Simulation summary

Within HSE06 on r2SCAN geometries, an O atom (bonded to 3 In; 1.74 Å from the defect) at interstitial H (charge +1; as a hydroxyl; nearest metals In at 2.6 Å, In at 2.7 Å, In at 2.7 Å, In at 2.8 Å and In at 3.0 Å) in amorphous indium zinc oxide with an atomic In:Zn ratio of 5:1 (remark: such values missed their lab check; a learned potential made the glass; the sign means little, as η is near 1) is found to have a ¹⁷O quadrupole coupling constant (C_Q) of 4.05 MHz.
interstitial H in amorphous In-Sn-Zn oxide (In:Sn:Zn = 3:1:2) (charge -1, as a hydroxyl whose O is bonded to Zn at 2.13 Å, In at 2.22 Å, In at 2.34 Å, with the next O 2.69 Å from H) was studied in r2SCAN (remark: a learned potential made the glass; this method's wavenumbers just missed their lab check), where its harmonic O–H stretch wavenumber equals 3507 cm^-1, its r(O–H) equals 0.973 Å and its net Bader charge of H equals 0.50 e.
Within transition-state theory on r2SCAN+rVV10, the reaction HfCp(NMe2)3 → C11H22HfN3* + H* (by C-H scission; HfCp(NMe2)3 = (cyclopentadienyl)tris(dimethylamido)hafnium) at a full inhibitor layer of butanethiol (bound by BuSH → C4H9S* + ½ H2; 5.7 per nm²) on bare ruthenium(0001) (1.57 nm² supercell, gas pressure 10 Pa) (remark: not checked against measurements; a surface atom is drawn up, over an unknown barrier; from a constrained structure, not a true saddle; the inhibitors move aside, over an unknown barrier; with estimated vibrations) is found to have an activation energy for reaction out of the adsorbed state from the Arrhenius equation at 250 °C of 5.86 eV, a log10 of the pre-exponential factor for the reaction from the adsorbed state in s⁻¹ at 250 °C of 8.4, a lg(k/s⁻¹) for the reaction starting from the adsorbed state, 250 °C of -48.1 and a log10 of the reaction probability at 250 °C of -61.5.
Within PBEsol, wurtzite Al0.67Sc0.33N with O on 12.5% of the anion sites and compensating vacancies on 4.17% of the cation sites (stress-free, one quasi-random Al30Sc16N42O6 cell, uniform polarization reversal through the layered hexagonal structure) (remark: not checked against measurements) is found to have a polarization reversal barrier of 70.1 meV per formula unit and an energy of the switched state relative to the initial state, with the dopant sites unchanged of 20.8 meV per formula unit.
Within r2SCAN+rVV10, pseudomorphic Cu on Ag(110) (remark: this method missed its lab check on wetting; two layers have merged into one denser, buckled layer) is found to have a ΔEf (ML 2) per atom vs. unstrained bulk metal of 0.34 eV and a ΔEf (ML 3) per atom vs. unstrained bulk metal of -0.02 eV.
Within r2SCAN+rVV10, the reaction Mo(MeCp)(CO)2(NO) → Mo(MeCp)(CO)(NO)* + CO (Mo(MeCp)(CO)2(NO) = dicarbonyl(methylcyclopentadienyl)(nitrosyl)molybdenum) at a full inhibitor layer of acetylacetone (enol) (bound by Hacac + NH2* → C5H7O2* + NH3; 3.4 per nm²), less one molecule per cell, on non-crystalline Si3N4 with 4.3 surface NH2 and 4.3 surface NH per square nanometer (supercell area of 1.16 nm²) (remark: an unconfirmed saddle; one patch of a glass that a learned potential made; the slab has a lower form) is found to have a reacting Mo-N distance at the transition state of 2.34 Å and a reacting Mo-C distance at the transition state of 2.53 Å.
the reaction C2* → 2 C* on Al/Co-terminated CoAl(110) was studied in rev-vdW-DF2 (remark: this method missed its lab check; the program warned about an electronic state; the saddle has no imaginary mode on a rigid slab; the surface itself rearranges), where its activation energy (Ea) relative to the adsorbed reactant state equals 1.18 eV.
Within r2SCAN, an O atom (neighbours Zn at 1.99 Å (which has 3 O), Zn at 2.00 Å (4 O), Zn at 2.01 Å (5 O), In at 2.27 Å (5 O); 2.97 Å from the defect) at an O vacancy holding one H (charge -1; as H on metal; the missing O was bonded to 1 In, 1 Ga and 1 Zn; nearest metals Ga at 1.9 Å, Zn at 1.9 Å, In at 2.2 Å, In at 3.5 Å and Ga at 3.5 Å) in amorphous indium gallium zinc oxide with an atomic ratio of In:Ga:Zn = 2:1:2 (remark: such values missed their lab check; a learned potential made the glass; it may ionize in a larger cell; metals trap two of the electrons, and in HSE06 such forms are almost never as stable as charge +1) is found to have a ¹⁷O quadrupole coupling constant (C_Q) of -3.30 MHz and an EFG asymmetry parameter η of 0.71.
Within r2SCAN+rVV10, the etch step (*O)SiF3 + FNO(g) → *ONO + SiF4(g) (FNO breaking the last Si-O back bond; once the site has reacted with 2 HF) on α-cristobalite SiO2(101) with 4.9 F per nm² (1.63 nm² cell) is found to have an interatomic distance between the newly bonded O and N atoms in the product of 1.64 Å.
Within HSE06, Au_i in cubic diamond (C) (each chemical potential set to the energy per atom of the pure element) (remark: a lower state may be missing; not converged with the cell's size; the guest may have taken a host atom's site; not checked against measurements) is found to have a midgap formation energy of 23.75 eV, a favored charge state for the Fermi level at the gap center of 1 e, a formation energy E_f of the defect with charge +2 for a Fermi level at the top of the valence band of 20.73 eV, a formation energy E_f of the defect with charge +1 for a Fermi level at the top of the valence band of 21.10 eV, a formation energy E_f of the defect with charge 0 for a Fermi level at the top of the valence band of 24.13 eV and a formation energy E_f of the defect with charge -1 for a Fermi level at the top of the valence band of 27.24 eV.
the vapor-phase ligand metathesis of SiH2I2 with Zn(C2H5)2 giving SiH2ICH2CH3 and Zn(C2H5)I was studied in transition-state theory with Eckart tunneling on PW6B95-D3(BJ)//ωB97X-D3(BJ) (remark: not checked against measurements), where its log10 of the high-pressure-limit rate constant (cm³ molecule⁻¹ s⁻¹) at 100 °C equals -23.0, its log10 of the high-pressure-limit rate constant (cm³ molecule⁻¹ s⁻¹) at 200 °C equals -21.5, its log10 of the high-pressure-limit rate constant (cm³ molecule⁻¹ s⁻¹) at 300 °C equals -20.5 and its log10 of the high-pressure-limit rate constant (cm³ molecule⁻¹ s⁻¹) at 400 °C equals -19.8.
2L WSe2 (3R, AbA/BcB) (in-plane lattice strained -2% along both axes, site letters run upward, cations lowercase and anions uppercase) was studied in rev-vdW-DF2 (remark: not checked against measurements; sensitive to the choice of valence shells), where its vdW gap d_vdW (atomic plane to atomic plane) equals 3.219 Å.
Within r2SCAN, an O atom (neighbours Ga at 1.86 Å (which has 4 O), Zn at 2.05 Å (5 O), Ga at 2.06 Å (3 O), In at 2.36 Å (5 O); 2.63 Å from the defect) at an O vacancy (charge 0; the missing O was bonded to 2 In, 1 Ga and 1 Zn; nearest metals Ga at 1.5 Å, Zn at 2.2 Å, In at 2.3 Å, In at 2.8 Å and Ga at 3.3 Å) in a-InGaZnO4 (cooling rate 270 K/ps) (remark: not checked against measurements; a learned potential made the glass; with the core hole its sign may differ) is found to have an O 1s BE shift (initial state only) vs. mean O BE of the defect-free film of 0.30 eV and an initial-state ΔBE(O 1s) vs. the same atom without the defect of 0.86 eV.
Within r2SCAN+rVV10, O-bound H⁺ at the 180° (11-20) DW in wz-ZnO (armchair IDB, q = +1, 116 Å² of boundary per defect) (remark: not checked against measurements; the defect partly reverses its neighbours; uncorrected for its images' field, which can attract the wall) is found to have a domain-wall binding energy of the defect (positive = bound) of 0.368 eV and an energy difference between the two domains (absolute value) of 0.000 eV.
the H + Li system (two neutral atoms in free space) (head-on impact, CM-frame energies, lowest electronic state obtained) was studied in scalar-relativistic MP2 (remark: not checked against measurements; less sure, as one determinant describes the pair poorly), where its distance of closest approach at 30 eV equals 0.3947 Å.
Within rev-vdW-DF2, Ta(CH3)3(NH2)Cl2 adsorbed on N-terminated ε-TaN(10-11) (remark: this method missed its lab check; a bond is so stretched that an adsorbate may be little more than its pieces; a pose with a barely broken bond is lower; some starts fell apart, so it may be short-lived) is found to have a formation energy referenced to solid Ta and gas-phase CH4, HCl, NH3 and H2 of -2.28 eV.